DFT results

Q: What does r²SCAN give for Te_Si in Si?
A: The trap level Et − Ev (+2/+1) is 0.40 eV and the trap level Et − Ev (+1/0) is 0.68 eV.
Measurements on Si (Fd-3m) find a defect level above the valence band of 0.73 eV (for Te, double donor, Te+/Te2+ (A-center), optical threshold, approximate, photo-ESR) and a defect level below the conduction band of 198.8 meV (for Te, neutral substitutional donor, ground state 1s(A1)).

Task: estimate the HSE result for Br_S in SrS2 [I4/mcm].
Answer: trap level Et − Ev (+1/0) 0.77 eV, trap depth Ec − Et (+1/0) 1.58 eV, trap level Et − Ev (0/−1) 0.95 eV and trap depth Ec − Et (0/−1) 1.40 eV

Q: What does DD-RSH-CAM give for Br_O in Y3O4Br [Cmcm] (Wyckoff site 4c, atomic coordinates 0, 0.57, 0.25) (remark: further charges may be stable)?
A: The trap level Et − Ev (+1/0) is 6.10 eV, the trap depth Ec − Et (+1/0) is 1.09 eV, the trap level Et − Ev (0/−1) is 6.38 eV and the trap depth Ec − Et (0/−1) is 0.81 eV.

Task: estimate the r²SCAN result for a vacancy of O next to a vacancy of Zn in wurtzite ZnO [P63mc] (remark: at or just beyond a band edge in HSE06).
Answer: trap level Et − Ev (0/−2) 1.58 eV